According to AMSET without the carriers' screening of phonons (r2SCAN's bands fitted to HSE06's, with spin-orbit coupling), Sn4GaTlRb2 (Cc, #9) (temperature: 600, bands: hse06, carriers: holes, doping: 19) has a mobility of holes at 600 K by AMSET of 107 cm²/(V s), a mobility of holes at 600 K by AMSET along the second-best axis of 108 cm²/(V s), a share of polar phonons in the pure crystal's scattering of holes at 600 K of 81 %, a rate at which polar phonons scatter holes in the pure crystal at 600 K of 21.1 per ps, a mobility with 10¹⁹ holes per cm³ at 600 K by AMSET of 82 cm²/(V s) and a conductivity with 10¹⁹ holes per cm³ at 600 K by AMSET of 137 S/cm.

At the r2SCAN+U level, WCu3O6 (Ia-3, #206) shows a calculated least direct gap of 1.95 eV.

At the strained cells' stresses (r2SCAN+rVV10) level, RhYTe (F-43m, #216) (temperature: 600, carriers: holes, doping: 19) shows a longitudinal modulus, as AMSET was given it of 177 GPa.

According to linear response in r2SCAN, HfTeS (P-3m1, #164) has an electron-phonon coupling λ in r2SCAN of 0.31.

According to r2SCAN+DMFT at 600 K with a fixed double counting, FeMnB (C2/m, #12) (double counting: fixed, bands: r2scan, kelvin: 600) has a resistivity's change with a tenth of the assumed scattering rate of 21 %, a paramagnet's power factor at 600 K by DMFT of 0.0 μW/(cm K²) and a paramagnet's electronic thermal conductivity at 600 K by DMFT of 17.8 W/(m K).

At the DFT (r2SCAN) level, SrCa3BiTe3 (Pm-3m) shows a density of 4.83 g/cm³, an energy above competing phases of 120 meV/atom, a cohesive energy of 3.73 eV/atom and a states at Fermi level of 0.58 per eV per atom.

According to r2SCAN's bands fitted to HSE06's (with spin-orbit coupling), InAuZr (F-43m, #216) (temperature: 900, bands: hse06, carriers: holes, doping: 19) has a band gap of the bands used, in HSE06 with spin-orbit coupling of 0.58 eV.

According to first-order quasi-harmonic phonons in HSE06 (with r2SCAN's k-mesh correction), Mg4P6N12Te (I-43m) has a volume at 300 K with vibrations by HSE06 of 13.01 Å³ per atom and a share of the positive part of the expansion at 300 K that modes with a negative Grüneisen parameter cancel, by HSE06 of 14 %.

At the DFT-PBEsol level, Hf2LiGe2 (P4/mbm, #127) shows a shear modulus of 79 GPa and a Young's modulus of 193 GPa.

According to DFT (r2SCAN), a (10-10)-oriented yttrium orthoscandate surface (P6_3cm, #185) has a surface energy of 1.34 J/m2.

At the DFT (r2SCAN) level, ScY3O6 (Ia-3, #206) shows a least Grüneisen parameter of a zone-centre line above 50 cm⁻¹ of -0.14, a highest zone-centre line's Grüneisen parameter of 1.36, a highest zone-centre line's slope with pressure of 5.35 cm⁻¹ per GPa, a highest vibration at Γ, without the longitudinal shift of 604 cm⁻¹, a slope with pressure of the highest Raman-active line of 5.35 cm⁻¹ per GPa and a bulk modulus under hydrostatic pressure of 154 GPa.

At the B3LYP level, LiAlC2N4 (P4_2/nnm, #134) shows a calculated band gap of 5.38 eV.